Simulation summary

Task: estimate the SevenNet-0 (machine-learned potential) result for HfZr3Pd2 in P4mm, no. 99 (at a pressure of 2 GPa) (remark: without LO-TO splitting).
Answer: highest zone-center phonon frequency 206 cm-1

Q: What does PET-MAD-S 1.6 (machine-learned potential) give for Fr2LiScBr2Cl4 in I4/mmm, no. 139 (remark: without LO-TO splitting)?
A: The highest zone-center phonon frequency is 280 cm-1.

Task: estimate the PET-OMat-S (machine-learned potential) result for EuOH in R-3m (-3% biaxial strain in the (0001) plane) (remark: without LO-TO splitting).
Answer: highest zone-center phonon frequency 884 cm-1

Task: estimate the DFT-LDA result for CaMnRhP2 in I-4m2, no. 119 (remark: without LO-TO splitting).
Answer: highest zone-center phonon frequency 411 cm-1

Task: estimate the r2SCAN meta-GGA result for Na2LiInBr2Cl4 in P1, no. 1 (-0.8% uniaxial deformation along [100]) (remark: without LO-TO splitting).
Answer: highest zone-center phonon frequency 272 cm-1

Task: estimate the HSE06 hybrid DFT result for L12 Ni3Si (remark: without LO-TO splitting).
Answer: highest zone-center phonon frequency 333 cm-1

Q: What does r2SCAN meta-GGA give for SnSSe in I41md, no. 109 (+1.5% uniaxial deformation along [110]) (remark: without LO-TO splitting)?
A: The highest zone-center phonon frequency is 303 cm-1.

Q: What does r2SCAN meta-GGA give for CsCaTlF4 in I4mm, no. 107 (remark: without LO-TO splitting)?
A: The highest zone-center phonon frequency is 421 cm-1.

Q: What does HSE06 hybrid DFT give for IrPdCuGa in F-43m, no. 216 (under biaxial strain of +2% in the (001) plane, other dimensions fixed) (remark: without LO-TO splitting)?
A: The highest zone-center phonon frequency is 198 cm-1.

Task: estimate the DFT (PBEsol) result for TiV2MoO6 in R3, no. 146 (under biaxial strain of -1.2% in the (11-20) plane) (remark: without LO-TO splitting).
Answer: highest zone-center phonon frequency 643 cm-1

Task: estimate the HSEsol result for TiCr2 in Fd-3m (+1.5% biaxial strain in the (001) plane) (remark: without LO-TO splitting).
Answer: highest zone-center phonon frequency 413 cm-1

Q: What does PET-OMat-S (machine-learned potential) give for ZnCuSb2 in Amm2, no. 38 (remark: without LO-TO splitting)?
A: The highest zone-center phonon frequency is 193 cm-1.

Task: estimate the GFN1-xTB (tight binding) result for Ga2AlAs3 in P-3m1, no. 164 (remark: without LO-TO splitting).
Answer: highest zone-center phonon frequency 225 cm-1

Task: estimate the DFT (PBEsol) result for ZrV4Mo3 in P4/mmm, no. 123 (remark: without LO-TO splitting).
Answer: highest zone-center phonon frequency 272 cm-1

Q: What does r2SCAN meta-GGA give for SrLi2GeS2Se2 in C2, no. 5 (under biaxial strain of +2% in the (001) plane) (remark: without LO-TO splitting)?
A: The highest zone-center phonon frequency is 376 cm-1.

Task: estimate the r2SCAN meta-GGA result for Pb2Hg2Zn3Te7 in R3m, no. 160 (fixed Cd2Hg2Zn3Te7 cell) (remark: without LO-TO splitting).
Answer: highest zone-center phonon frequency 197 cm-1

Task: estimate the optB88-vdW result for Ta2Al3Sn in Fmmm, no. 69 (remark: without LO-TO splitting).
Answer: highest zone-center phonon frequency 344 cm-1

Q: What does DFT (PBEsol) give for Ge3Sn2SeTe4 in I4mm, no. 107 (remark: without LO-TO splitting)?
A: The highest zone-center phonon frequency is 165 cm-1.

Task: estimate the r2SCAN meta-GGA result for Ti4Ni4In2BiSb in I-4, no. 82 (under biaxial strain of -1.5% in the (001) plane) (remark: without LO-TO splitting).
Answer: highest zone-center phonon frequency 277 cm-1

Task: estimate the r2SCAN meta-GGA result for Ag2TiCrS4 in P2/m (on the lattice of Na2TiCrS4) (remark: without LO-TO splitting).
Answer: highest zone-center phonon frequency 308 cm-1

Task: estimate the DFT (PBEsol) result for HfN in P-62m, no. 189 (remark: without LO-TO splitting).
Answer: highest zone-center phonon frequency 716 cm-1

Q: What does r2SCAN meta-GGA give for RuAl2 in Fddd (remark: without LO-TO splitting)?
A: The highest zone-center phonon frequency is 476 cm-1.

Task: estimate the HSE06 hybrid DFT result for HgSiF6 in R-3, no. 148 (remark: without LO-TO splitting).
Answer: highest zone-center phonon frequency 695 cm-1

Q: What does DFT (PBEsol) give for Pb4Hg2Se4TeS in Cm (remark: without LO-TO splitting)?
A: The highest zone-center phonon frequency is 208 cm-1.